- Cu$_{3}$BeTe$_{4}$ in #215: DFT-HSE06 (remark: without LO-TO splitting) top optical phonon 475 cm-1
- CrPbF$_{4}$ in #12: LAK net moment 0.67 μB/atom
- Co$_{2}$FeTe$_{4}$ in #12: DFT-r2SCAN density of states within about 0.2 eV of the Fermi level 0.384 states/eV per atom, spin polarisation near the Fermi level 11.13 %, largest spin moment on one atom 2.047 μB
- CaB$_{2}$Te$_{4}$ in #87: DFT-HSE06 density 4.780 g/cm³, mean distance to the nearest neighbour 2.403 Å, lattice constant a 8.096 Å, lattice constant c 6.064 Å, mean distance from the Te site to its 2 nearest neighbours 2.273 Å
- GaIn$_{6}$Sb$_{7}$ in #146: DFT (LDA) energy of formation -0.09 eV/atom
- Ba$_{3}$As$_{2}$S$_{8}$ in #164: HLE16 theoretical smallest direct gap 1.735 eV
- Ga$_{2}$ZnLa in #63: vdW-DF-C09 (remark: doubtful: it includes the strain energy of another functional's geometry) energy of formation -0.51 eV/atom
- SnCdPb$_{2}$Se$_{4}$ in #156: optPBE-vdW (remark: doubtful: it includes the strain energy of another functional's geometry) energy of formation -0.40 eV/atom
- ZrNiSi2 in Cmcm: DFT-PBEsol volume 14.3 Å³/atom
- In$_{6}$NiCoPd$_{4}$ in #139: AM05 (remark: doubtful: it includes the strain energy of another functional's geometry) energy of formation -0.35 eV/atom
- NiGe$_{2}$ in #64, applied [100]–[010] shear of +1.5%: vdW-DF-cx density of states within about 0.4 eV of the Fermi level 0.369 states/eV per atom
- Al$_{9}$Cu$_{4}$Pt$_{2}$ in #164, in the Ni$_{2}$Cu$_{4}$Al$_{9}$ lattice: DFT-r2SCAN mean distance to the nearest neighbour 2.409 Å, mean distance from the Pt site to its 11 nearest neighbours 2.591 Å